{"formula": "CdInAsS", "sg": "R3m", "case": "(11-20) surface, 10.6 Å film", "xc": "HSE06", "surface energy [J/m²]": 0.45}
{"formula": "Y2PdAuAl4", "sg": "Amm2", "xc": "PET-MAD-S 1.6 (machine-learned potential)", "bulk modulus [GPa]": 91}
{"formula": "LaAg2Zn2", "sg": "I4/mmm", "case": "(100) surface, 4.3 Å film", "xc": "HSE12s", "remark": "doubtful: it includes the strain energy of another functional's geometry", "surface energy [J/m²]": 0.87}
{"formula": "InN", "case": "Fe at the In position, 1 in 18", "xc": "WC", "remark": "doubtful: it includes the strain energy of another functional's geometry", "substitution energy [eV]": 0.78}
{"formula": "Zr4CuC2N", "sg": "R-3m", "case": "neutral Zr vacancy (3-fold site), 32-atom cell, from the pure elements", "xc": "MACE-MPA-0 (machine-learned potential)", "defect formation energy [eV]": 4.09}
{"formula": "SrMgAl4", "sg": "P6/mmm", "xc": "HSE06", "density of states within about 0.2 eV of the Fermi level [states/eV per atom]": 0.434}
{"formula": "Cu2ZnAlTe4", "sg": "I-42m", "case": "Cl at the Te position, 1 in 16", "xc": "r²SCAN", "lattice constant a [Å]": 5.961, "lattice constant c [Å]": 12.29, "mean distance from the doped site to its 4 nearest neighbours [Å]": 2.936, "change in volume per atom [%]": 0.830}
{"formula": "TiMoSe2Te2", "sg": "P3m1", "case": "S substituting for Se (site 4 of 4), 1 in 12", "xc": "MN15-L", "density of states within about 0.4 eV of the Fermi level [states/eV per atom]": 0.404}
{"formula": "Sn3GeSi2", "sg": "Cm", "case": "(0 1 0) face, 8.5 Å film, hydrogen-capped", "xc": "PBEsol", "ionization potential [eV]": 4.52}
{"formula": "ZrTiPd", "sg": "I4mm", "xc": "r²SCAN", "energy of formation [eV per atom]": -0.46}
{"formula": "LuTaO4", "sg": "C2/m", "xc": "HSEsol+SOC", "mean electron mass [electron masses]": 1.02}
{"formula": "Al4PAs2Sb", "sg": "Amm2", "xc": "HISS+SOC", "computed widest gap near the Fermi level [eV]": 1.510, "computed gap between filled and empty levels [eV]": 1.510}
{"formula": "Sc6Se5S", "sg": "C2/m", "case": "neutral Sc-on-Se antisite defect (site 2 of 3), 36-atom cell, from the pure elements", "xc": "MACE-MPA-0 (machine-learned potential)", "defect formation energy [eV]": 5.22}
{"formula": "Ga3B2NP4", "sg": "R3m", "xc": "PBEsol", "bulk modulus [GPa]": 120}
{"formula": "LaCuPdSb2", "sg": "P4/nmm", "case": "neutral Cu-on-Sb antisite defect (4-fold site), 40-atom cell, from the pure elements", "xc": "PET-MAD-S 1.6 (machine-learned potential)", "defect formation energy [eV]": 0.27}
{"formula": "Pt2Ni3Al5", "sg": "P4/mmm", "case": "neutral Ni monovacancy (8-fold site), 40-atom cell, from the pure elements", "xc": "r2SCAN+rVV10", "remark": "doubtful: it includes the strain energy of another functional's geometry", "defect formation energy [eV]": 1.09}
{"formula": "LaMo2Si2C", "sg": "P4/mmm", "case": "Al at the Si position, 1 in 8", "xc": "r2SCAN+SOC", "density of states within about 0.4 eV of the Fermi level [states/eV per atom]": 0.470}
{"formula": "MnFeCo2", "sg": "I-4m2", "xc": "MEAM (force field)", "bulk modulus [GPa]": 193}
{"formula": "Ir5CuAl4", "sg": "P4/mmm", "case": "(1 1 0) face, 6.3 Å film", "xc": "HSE06", "remark": "doubtful: it includes the strain energy of another functional's geometry", "surface energy [J/m²]": 2.49}
{"formula": "Pd4Cu5", "sg": "I4/mmm", "xc": "r²SCAN", "volume [Å³ per atom]": 13.1}
{"formula": "V10Mo", "sg": "C2/m", "case": "(0 0 1) face, 16.8 Å film", "xc": "HISS", "density of states within about 0.2 eV of the Fermi level [states/eV per atom]": 0.943}
{"formula": "Ta2Ti3C5", "sg": "R-3m", "case": "neutral C monovacancy (next to 3 Ta and 3 Ti), 40-atom cell, from the pure elements", "xc": "HSE06", "remark": "doubtful: it includes the strain energy of another functional's geometry", "defect formation energy [eV]": 0.88}
{"formula": "MgLaInSiO6", "sg": "I-4", "xc": "HSE06", "remark": "doubtful: the cell and its end members may not have kept one structure", "energy of mixing from MgLa2SiO6 and MgIn2SiO6 in the I4/m structure [meV/atom]": 10.49}
{"formula": "K2MnHgCl6", "sg": "P-1", "case": "(1 1 0) face, 10.8 Å film", "xc": "HSE06", "remark": "not the ground state", "mean distance to the nearest neighbour [Å]": 2.521, "distance between the film's outermost nuclei [Å]": 10.44, "shortest distance between two atoms [Å]": 2.316}